DFT results

Al2GeSe (space group I-42d) by the study of doping limits (r²SCAN, against HSE06's band edges) => n-type doping limit below the conduction-band bottom 0.29 eV, p-type doping limit above the valence-band top 0.37 eV, higher doping limit 0.37 eV
CsDyZnSe3 (space group Cmcm) by the study of doping limits (r²SCAN+rVV10, against HSE06's band edges) => n-type doping limit below the conduction-band bottom 0.53 eV, p-type doping limit above the valence-band top -0.21 eV, lower doping limit -0.21 eV
hawleyite (cadmium(II) sulfide) by the study of doping limits (r²SCAN, against HSE06's band edges) => n-type doping limit below the conduction-band bottom -0.96 eV, p-type doping limit above the valence-band top -0.05 eV, higher doping limit -0.05 eV
CuZn3InS5 (space group P1) by the study of doping limits (r²SCAN, against HSE06's band edges) => n-type doping limit below the conduction-band bottom 0.64 eV, p-type doping limit above the valence-band top 0.52 eV
ilmenite sodium antimonate by the study of doping limits (r²SCAN, against HSE06's band edges) => n-type doping limit below the conduction-band bottom -0.79 eV, p-type doping limit above the valence-band top 1.73 eV
Zn3TeSe2 (space group Cc) by the study of doping limits (r²SCAN+rVV10, against HSE06's band edges) => n-type doping limit below the conduction-band bottom 0.103 eV, p-type doping limit above the valence-band top -0.41 eV
Mg3TeSe2 (space group Cc) by the study of doping limits (r²SCAN, against HSE06's band edges) => n-type doping limit below the conduction-band bottom -0.54 eV, p-type doping limit above the valence-band top 0.39 eV, higher doping limit 0.39 eV
YAsTe (space group Pnma) by the study of doping limits (r²SCAN+rVV10, against HSE06's band edges) => n-type doping limit below the conduction-band bottom -0.39 eV, p-type doping limit above the valence-band top -0.60 eV, lower doping limit -0.60 eV
wurtz-kesterite copper zinc silicon sulfide by the study of doping limits (r²SCAN+rVV10, against HSE06's band edges) => n-type doping limit below the conduction-band bottom 1.706 eV, p-type doping limit above the valence-band top 0.29 eV
CuHg2GaTe4 (space group I-42m) by the study of doping limits (r²SCAN, against HSE06's band edges) => n-type doping limit below the conduction-band bottom -0.05 eV, p-type doping limit above the valence-band top 0.05 eV, lower doping limit -0.05 eV
kesterite CCdTS by the study of doping limits (r²SCAN, against HSE06's band edges) => n-type doping limit below the conduction-band bottom 0.26 eV, p-type doping limit above the valence-band top 0.25 eV, lower doping limit 0.25 eV
zinc cyanamide (ZnCN2) (space group R-3m) by the study of doping limits (r²SCAN, against HSE06's band edges) => n-type doping limit below the conduction-band bottom 0.83 eV, p-type doping limit above the valence-band top 1.00 eV
CuGe12Si16Sb3 (space group P1) by the study of doping limits (r²SCAN, against HSE06's band edges) => n-type doping limit below the conduction-band bottom 0.84 eV, p-type doping limit above the valence-band top 0.02 eV
Ag2MgSiTe4 (space group I-42m) by the study of doping limits (r²SCAN, against HSE06's band edges) => n-type doping limit below the conduction-band bottom 0.891 eV, p-type doping limit above the valence-band top 0.05 eV
AlSiS (space group R-3m) by the study of doping limits (r²SCAN+rVV10, against HSE06's band edges) => n-type doping limit below the conduction-band bottom -0.24 eV, p-type doping limit above the valence-band top -0.73 eV, lower doping limit -0.73 eV
BGGSe (BaGa2GeSe6) (space group P1) by the study of doping limits (r²SCAN+rVV10, against HSE06's band edges) => n-type doping limit below the conduction-band bottom 1.10 eV, p-type doping limit above the valence-band top 0.79 eV
PbSi7N10 (space group Pc) by the study of doping limits (r²SCAN, against HSE06's band edges) => n-type doping limit below the conduction-band bottom 0.90 eV
tetragonal AIS by the study of doping limits (r²SCAN, against HSE06's band edges) => n-type doping limit below the conduction-band bottom -0.18 eV, p-type doping limit above the valence-band top 0.08 eV, higher doping limit 0.08 eV
BaLaCuTe3 (space group Cmcm) by the study of doping limits (r²SCAN, against HSE06's band edges) => n-type doping limit below the conduction-band bottom 0.32 eV, p-type doping limit above the valence-band top 0.14 eV
Y2O2Se (space group P-3m1) by the study of doping limits (r²SCAN, against HSE06's band edges) => n-type doping limit below the conduction-band bottom -0.65 eV, p-type doping limit above the valence-band top -0.51 eV
AgIn5Te8 (space group P-42m) by the study of doping limits (r²SCAN+rVV10, against HSE06's band edges) => n-type doping limit below the conduction-band bottom 0.179 eV, p-type doping limit above the valence-band top 0.35 eV
BiRuSe (space group P2_1/c) by the study of doping limits (r²SCAN+rVV10, against HSE06's band edges) => n-type doping limit below the conduction-band bottom -0.57 eV, p-type doping limit above the valence-band top -0.20 eV, higher doping limit -0.20 eV
Mg2WO5 (space group Cmcm) by the study of doping limits (r²SCAN, against HSE06's band edges) => n-type doping limit below the conduction-band bottom -0.34 eV, p-type doping limit above the valence-band top 2.02 eV
Tl2ThTe3 (space group C2/m) by the study of doping limits (r²SCAN+rVV10, against HSE06's band edges) => n-type doping limit below the conduction-band bottom 0.44 eV, p-type doping limit above the valence-band top -0.20 eV